First-principles data

crystal & space group & system & functional & remark & result \\
\hline
oxidative addition NiCl₂(g) + H₂S(g) → NiH(SH)Cl₂(g) & - & - & PBE0-D3(BJ)//ωB97X-D3(BJ) & the same calculation in ωB97M-V missed its lab check on transition metals' reaction enthalpies; spin-contaminated; a species has a lower, rearranged form & reaction enthalpy at 298 K 164.9 kJ/mol \\
amorphous indium gallium zinc oxide with an atomic ratio of In:Ga:Zn = 1:2:1 & - & O atom (neighbours Ga at 2.00 Å (which has 6 O), Zn at 2.02 Å (4 O), In at 2.19 Å (6 O), In at 2.19 Å (5 O)), melt-quench model no. 8, without defects, 1 eV smearing, energy calibration from the experimental ZnO peak position & r2SCAN with half a core hole & such values missed their lab check; a learned potential made the glass & onset of the O K-edge absorption (where the cross-section reaches 0.25 Mb) 532.00 eV; centroid of the O K-edge absorption (over 528 to 548 eV) 538.69 eV; peak energy of the O K-edge absorption (1st of 4 peaks) 535.3 eV; peak energy of the O K-edge absorption (2nd of 4 peaks) 538.2 eV; peak energy of the O K-edge absorption (3rd of 4 peaks) 540.1 eV; peak energy of the O K-edge absorption (4th of 4 peaks) 545.7 eV \\
alpha-aluminum(III) oxide & - & beryllium substitutional on aluminum, charge +2, spin 3/2, about C3 symmetry, nucleus: Al with 6 O at 1.85 to 1.97 Å, 1.92 Å from the atom with the most spin, mean of 3 alike & HSE06 hybrid DFT & the isotropic part lacks core polarization & principal ²⁷Al hyperfine value (smallest in size) -4.72 MHz; principal ²⁷Al hyperfine value (middle in size) -5.84 MHz; principal ²⁷Al hyperfine value (largest in size) -6.12 MHz \\
hydroxylated monoclinic HfO2(-111), with 2.3 terminal OH and 2.3 bridging OH per nm² & - & O atom (bonded to C, and to Hf of the surface) of intact adsorbed COS, coverage 0.76 per nm² & HSE06 ΔSCF on r2SCAN+rVV10 geometries & its lab check passed, but had no case like this; at best metastable, as a reacted form is lower & core-level O 1s binding energy (from the vacuum level of the adsorbate-free surface, calibrated to one measured line) 536.99 eV; core-level O 1s binding-energy shift (relative to the substrate's own line) 1.80 eV \\
amorphous indium gallium zinc oxide with an atomic ratio of In:Ga:Zn = 3:2:1 & - & O atom (bonded to 3 In and 1 Zn; 2.66 Å from the defect) at an O vacancy with one H 2.3 Å away (charge -1; as H on metal; the missing O was bonded to 2 In and 2 Ga; the metals nearest to the vacant site are In at 1.8 Å, Ga at 2.2 Å, In at 2.4 Å, Ga at 2.4 Å and In at 2.8 Å) & HSE06 on r2SCAN geometries & such values missed their lab check; a learned potential made the glass; metals trap two of the electrons, and in HSE06 such forms are almost never as stable as charge +1 & quadrupole coupling C_Q of ¹⁷O 3.01 MHz \\
Ir(CH₂CHCH₂)₃* + O* → Ir(CH₂CHCH₂)₂* + CH₂CH(CH₂)O* on Ir(211) (7.7 O/nm² precoverage) & - & 1.82 nm² of surface per periodic cell & rev-vdW-DF2 & this method missed its lab check on clean surfaces' barriers; the barrier may be too low, as DFT didn't follow the whole path; DFT didn't follow the whole path & activation barrier from the separately adsorbed reactants 2.79 eV \\
elementary step SiH₄* → SiH₃* + H* on NiSi(111) (Ni/Si termination, Cl precoverage 6.9 nm⁻²) & - & 1.16 nm² of surface per periodic cell & RPBE//rev-vdW-DF2 & not checked against measurements; the layer rearranges into a higher form than its reference, and a lower one may exist & reaction energy (each species adsorbed separately) -0.10 eV \\
reaction Rh(acac)(CO)2(g) → Rh(s) + CH2C(OH)CHCO(g) + 1/2 C2H2(g) + 2 CO(g) + H2(g) & - & acac: acetylacetonate & ωB97M(2) with measured sublimation enthalpies & the same calculation in ωB97M-V missed its lab check & reaction enthalpy at 298 K 4.23 eV \\
uncovered GaN (10-10) crystal face & - & etch step SOCl2(g) → Cl (on 1 Ga) + SOCl (on 1 Ga and 1 N) (SOCl2 breaking its S-Cl bond), computational cell spanning 0.99 nm² in the surface plane & r2SCAN+rVV10 & not checked against measurements; no saddle was found; the barrier from the intact adsorbed state is unknown & activation barrier (from the start of the path) 0.00 eV \\
gaseous GaH2(SiMe3) & - & name: dihydrido(trimethylsilyl)gallium & binary-encounter-Bethe (BEB) theory on G0W0 levels//ωB97X-D3(BJ) & not checked against measurements & total electron-impact ionization cross section at 10 eV 0.192 Å²; total electron-impact ionization cross section at 12 eV 0.988 Å²; total electron-impact ionization cross section at 15 eV 2.93 Å²; total electron-impact ionization cross section at 20 eV 7.27 Å²; total electron-impact ionization cross section at 30 eV 12.9 Å²; total electron-impact ionization cross section at 50 eV 17.0 Å² \\
H diffusion into the Si-terminated Mo₃Si(110) surface & - & most weakly bound atom of a 10.3 atoms/nm² H adlayer (7 per cell), the rest remaining adsorbed, from its most stable subsurface site within 2.15 Å of the surface to its most stable site at a depth of 2.15–4.3 Å & BEEF-vdW on rescaled rev-vdW-DF2 geometries & not checked against measurements & overall barrier (without zero-point energy) 0.77 eV \\
post-reaction complex for the gas-phase ligand metathesis InHCl₂ + SiH₄ → InH₂Cl + SiH₃Cl & - & multiplicity = 1 & ωB97X-D3(BJ) & - & Si-Cl distance (bond that the reaction forms) 2.10 Å; Si-Cl Mayer bond order (bond that the reaction forms) 0.96 \\
amorphous indium gallium oxide with an atomic In:Ga ratio of 2:1 & - & O atom (bonded to 3 In and 1 Ga; 3.13 Å from the defect) at interstitial H (charge +1; as a hydroxyl; nearest metals In at 2.5 Å, In at 2.5 Å, In at 2.6 Å, In at 2.9 Å and Ga at 3.0 Å) & LAK on r2SCAN geometries & such values missed their lab check; a learned potential made the glass & quadrupole coupling C_Q of ¹⁷O 2.01 MHz \\
fully strained Si₀.₅Ge₀.₅ epilayer on (001)-oriented silicon & - & Si vacancy (charge 0; 3.4 Å into the Si from the interface; nearest its centre are Si at 2.0 Å, Si at 2.1 Å and Si at 2.1 Å) in a stack & PBEsol on HSE06 geometries & atoms' shifts narrowly missed their lab check; one small model of the interface & initial-state Si 2p binding-energy shift caused by the defect (one atom 2.0 Å from the defect's centre) 0.40 eV; initial-state Si 2p binding-energy shift caused by the defect (mean over 3 atoms 2.1 Å from the defect's centre) 0.37 eV; initial-state Si 2p binding-energy shift caused by the defect (one atom 3.5 Å from the defect's centre) 0.21 eV; initial-state Si 2p binding-energy shift caused by the defect (mean over 3 atoms 3.6 Å from the defect's centre) 0.21 eV; initial-state Si 2p binding-energy shift caused by the defect (mean over 6 atoms 3.8 Å from the defect's centre) -0.11 eV; initial-state Si 2p binding-energy shift caused by the defect (mean over 2 atoms 3.9 Å from the defect's centre) -0.11 eV \\
amorphous indium gallium oxide with an atomic In:Ga ratio of 1:5 & - & Ga atom (with a share of the trapped electrons; neighbours O at 1.92, 1.93, 1.97 and 2.11 Å; nearest metal Ga at 2.50 Å; 1.78 Å from the defect) at an O vacancy holding one H (charge -1; as H on metal; the missing O was bonded to 3 Ga; nearest metals Ga at 1.8 Å, Ga at 1.8 Å, Ga at 2.0 Å, Ga at 3.3 Å and Ga at 3.6 Å) & r2SCAN ΔSCF & not checked against measurements; a learned potential made the glass; metals trap two of the electrons, and in HSE06 such forms are almost never as stable as charge +1; without the cell's charged background, about 0.2 eV higher per unit of positive charge & core-level Ga 2p binding-energy shift (relative to its element's mean in the defect-free film) -0.85 eV \\
Pt solute at the Σ3 (112)[1-10] STGB in fcc Cu & - & substitutional at the most open Cu site, one solute per 0.63 nm² & r2SCAN meta-GGA & this method missed its lab check & segregation energy from a substitutional site in bulk Cu (negative if bound) -0.14 eV \\
a-Si₃N₄ with 4.3 NH₂/nm² and 4.3 NH/nm² & - & etch step (*N)2SiF2 + HF(g) → (*N)SiF3 + *NH (HF breaking the Si-N back bond, with a neighbouring group of the surface as the proton's relay; once the site has reacted with 1 HF), attack on the 1.73 Å bond of the Si with pre-reaction bonds to F (1.59, 1.61 Å) and N (1.73, 1.75 Å), in a cell of 1.16 nm² & rev-vdW-DF2//r2SCAN+rVV10 & r2SCAN+rVV10 missed its lab check on barriers; its edge-sharing tetrahedra may be unusually reactive; one patch of a glass that a learned potential made; one site of one small amorphous model; the surface is metastable, as it has a lower form & transition-state energy (relative to the separated reactants) 1.22 eV; reverse barrier 1.27 eV \\
intermediate in the aqueous cleavage of the Si-O bond of Si(CH=CH2)(CH3)2-OSiH3 (a cluster model of a silylated oxide or low-k film) by HF2⁻ & - & 3 further explicit waters, etchant at 1 mol/L, associative path; at this point: adduct & B3LYP-D4/C-PCM & - & Si-O distance (bond to the leaving group) 1.908 Å; Si-F distance (new bond) 1.906 Å; angle between the new bond and the bond to the leaving group 179 degrees \\
hydroxylated wurtzite ZnO(0001), with 5.6 bridging OH per nm² & - & ordered monolayer of the silanetriol C10H7F17O3Si (O-H* + R-Si(OH)3 → O-Si(OH)2R* + H2O, R = 1H,1H,2H,2H-perfluorodecyl) & r2SCAN+rVV10 on rev-vdW-DF2 geometries & this kind of calculation missed its lab check; the polar slab has an unscreened field; the silanes aren't cross-linked; at one density or more, protons moved, so the layer isn't quite the equation's product; at one density or more, includes a rearrangement of the surface & packing density with the lowest energy per molecule (out of 2.22, 2.77 and 3.7) 2.77 molecules/nm² \\
clean h-La₂O₃(0001) surface & - & band of the rock of CH3 bonded to Si (the higher in wavenumber of 2 such; 2 modes per cell) at the reacting site after the step SiMe3(NMe2) → SiMe3* + NMe2*, cell covering 1.2 square nanometres & r2SCAN+rVV10 & such values missed their lab check in r2SCAN+rVV10; the product may have lower forms & harmonic wavenumber of the band's lowest mode 847 cm-1; harmonic wavenumber of the band's highest mode 852 cm-1 \\
4H-SiC(0001)–H (one H per topmost Si) after Cl substitution at 1.0 sites per nm² & - & reaction H(surface) + HCl(g) → Cl(surface) + H2(g), simulation cell with a 0.98 nm² cross-section parallel to the surface & r2SCAN+rVV10 & this method missed its lab check on metals; on the hexagonally stacked one of this polytype's two terraces & mean reaction energy (from zero up to this coverage) -0.99 eV \\
aluminium nitride (AlN) & - & beryllium-silicon pair (Be_Al–Si_Al), charge +1, Cs symmetry, atom: the defect's Be, with 3 N as neighbours & r2SCAN meta-GGA & - & single-atom (Einstein) wavenumber (stiffest axis, with all other atoms held) 669 cm-1; single-atom (Einstein) wavenumber (middle axis, with all other atoms held) 593 cm-1; single-atom (Einstein) wavenumber (softest axis, with all other atoms held) 456 cm-1 \\
oxidation of the Ge–Si bond in SiGe (modeled by the cluster GeH(SiH₃)(OH)-SiH₃) by H₂O₂ combined with HCl in aqueous solution & - & extra explicit H2O: 3, etchant: 1 M and preassociated, oxidation: multistep & PBE0-D3(BJ)/SMD//B3LYP-D4 & this method missed its lab check & Gibbs energy of the reactant complex relative to the separated reactants (25 °C) 7.8 kJ/mol; Gibbs energy of the first transition state relative to the separated reactants (Si-O forms and 2 H transfers, 25 °C) 74.9 kJ/mol; Gibbs energy of the first intermediate relative to the separated reactants (with the bond whole, 25 °C) 63.6 kJ/mol; Gibbs energy of the second transition state relative to the separated reactants (Ge-Si breaks, 25 °C) 88.6 kJ/mol; Gibbs energy of the second intermediate relative to the separated reactants (with the bond broken and nothing in its place, 25 °C) 57.5 kJ/mol; Gibbs energy of the third transition state relative to the separated reactants (Ge-O forms, O-O breaks and H transfer, 25 °C) 88.2 kJ/mol \\
amorphous indium gallium zinc oxide with an atomic ratio of In:Ga:Zn = 5:1:6 & - & In atom (bonded to 6 O; 3.36 Å from the defect) at interstitial H (charge -1; as H on metal; nearest metals Zn at 1.6 Å, Zn at 1.7 Å, In at 3.1 Å, In at 3.4 Å and Zn at 3.4 Å) & r2SCAN meta-GGA & not checked against measurements; a learned potential made the glass; usually not the lowest form at this charge; includes a lasting rearrangement of the glass; without the cell's charged background, about 0.2 eV higher per unit of positive charge; with the core hole its sign may differ & initial-state In 1s binding-energy shift (relative to its element's mean in the defect-free film) 0.22 eV; initial-state In 1s binding-energy shift (relative to the same atom without the defect) 0.24 eV \\
elemental silicon (Si) & Fd-3m, #227 & Si-site Mn at a perfect (undissociated) screw dislocation, Burgers vector 1/2⟨110⟩, line along ⟨110⟩, core structure: glide set, reconstructed with a double period, one defect per 15.4 Å of line & HSE06 on r2SCAN geometries & not checked against measurements & most stable charge state (at the core, Fermi level at mid-gap) 0.00 e; most stable charge state (in the bulk, Fermi level at mid-gap) 0.00 e; transition level above the bulk valence band (+1/0, in the bulk) 0.26 eV; transition level above the bulk valence band (0/-1, in the bulk) 0.61 eV; transition level above the bulk valence band (-1/-2, in the bulk) 1.00 eV \\
product complex of the gas-phase abstraction Ti(CH3CH(CH3)O)4 + OH → Ti(CH3CH(CH3)O)3(CH3C(CH3)O) + H2O & - & multiplicity: doublet & PW6B95-D3(BJ)//ωB97X-D3(BJ) & not checked against measurements & enthalpy at 298 K relative to the separated reactants -143.9 kJ/mol \\
MgO/CaO superlattice (rock salt, (111) orientation) & - & alternating slabs of 2 and 2 cation planes, no applied stress, R-3m, pseudocubic basis (a ≤ b ≤ c) & PBEsol on r2SCAN+rVV10 geometries & not checked against measurements & mean Born effective charge of O along a -2.20 e; mean Born effective charge of O along b -2.20 e; mean Born effective charge of O along c -2.20 e \\
subsurface interstitial N under the Mo/Si-terminated tetragonal MoSi2(110) surface & - & the most weakly bound atom of an adsorbed layer of 5.6 N atoms/nm² (3 per cell), with the others left on the surface, most stable site 2.15 to 4.3 Å deep & rev-vdW-DF2 & this method missed its lab check on pure metals & energy relative to N on the surface 2.63 eV \\
clean ZrN(100) surface after uptake of 14.3 O atoms/nm² & - & reaction H2O(g) → O(surface) + H2(g), simulation cell with a 0.84 nm² cross-section parallel to the surface & r2SCAN+rVV10 & not checked against measurements; a rebuilt layer, which a real surface needn't reach; the slab may be too thin & mean reaction energy (from zero up to this coverage) -1.46 eV \\
amorphous gallium zinc oxide with an atomic Ga:Zn ratio of 1:5 & - & O atom (bonded to 1 Ga and 2 Zn; 3.29 Å from the defect) at interstitial H (charge +1; as a hydroxyl; nearest metals Zn at 2.5 Å, Zn at 2.5 Å, Ga at 2.7 Å, Zn at 2.9 Å and Zn at 3.3 Å) & r2SCAN meta-GGA & such values missed their lab check; a learned potential made the glass & quadrupole coupling C_Q of ¹⁷O 5.53 MHz; field-gradient asymmetry η 0.14 \\
pristine (010) facet of β-phase Ga₂O₃ & - & surface O atom (bonded to 2 Ga, and to B of the adsorbate; 0.2 Å above the adsorbate-free surface's top heavy atom) beside reacted BCl3 (split into BCl2 (on Ga and O) and Cl (on Ga)), coverage = 0.73/nm2 & HSE06 ΔSCF on r2SCAN+rVV10 geometries & its lab check passed, but had no case like this; the surface is metastable, as it has a lower form; other products may be lower & core-level O 1s binding energy (from the vacuum level of the adsorbate-free surface, calibrated to one measured line) 538.28 eV; core-level O 1s binding-energy shift (relative to the substrate's own line) 1.99 eV \\
ordered Hf₀.₅Zr₀.₅O₂ & P-1, #2 & tantalum interstitial, ordered alloy & HSE06 hybrid DFT & a lower state may be missing; spin-orbit coupling matters here, and is left out; less sure for a partly filled d or f shell; the host's gap may be too narrow; this method missed its lab check & transition level above valence band (+1/0) 4.57 eV; transition level below conduction band (+1/0) 0.87 eV; transition level above valence band (0/-1) 4.85 eV; transition level below conduction band (0/-1) 0.60 eV \\